{"compound": "aqueous Si-N scission with the HF/H₃O⁺ pair as the etchant (Si(NH₂)₃-N(CH₃)₂ cluster for SiCN)", "system": "with 3 extra water molecules treated explicitly, 1 mol L⁻¹ preassembled etchant, via an associative pathway", "method": "LC-ωPBE-D3(BJ)/SMD//B3LYP-D4", "remark": "this method missed its lab check", "Gibbs free energy of the reactant complex relative to the separated reactants at 25 °C [kJ/mol]": -63.2, "ΔG_TS1 relative to the sum of the isolated reactants (Si–F bond making, T = 25 °C) [kJ/mol]": -51.8, "G(adduct intermediate) − G(separated reactants) at 25 °C [kJ/mol]": -135.2, "relative free energy of TS2 at 25 °C (Si-N cleavage, separated reactants taken as zero) [kJ/mol]": -86.8, "Gibbs free energy of the product complex relative to the separated reactants at 25 °C [kJ/mol]": -219.8}
{"compound": "Si–N bond cleavage by aqueous OH⁻ in the silicon nitride cluster model Si(NH₂)(OH)₂-NHSiH₃", "system": "3 extra explicit H2O, [etchant] = 1 M, associative pathway", "method": "ωB97M-V/SMD//B3LYP-D4", "remark": "this method missed its lab check", "Gibbs free energy of the reactant complex relative to the separated reactants at 25 °C [kJ/mol]": 1.3, "ΔG_TS1 relative to the sum of the isolated reactants (Si–O bond making, T = 25 °C) [kJ/mol]": 44.7, "ΔG of the first intermediate (adduct) vs. separated reactants at 25 °C [kJ/mol]": 17.7, "ΔG(separated reactants → TS2) at 25 °C (H transfer) [kJ/mol]": 37.7, "G_rel of intermediate 2 (adduct, 25 °C, reference: reactants at infinite separation) [kJ/mol]": 7.6, "ΔG(separated reactants → H-transfer TS3) at 25 °C [kJ/mol]": 7.6}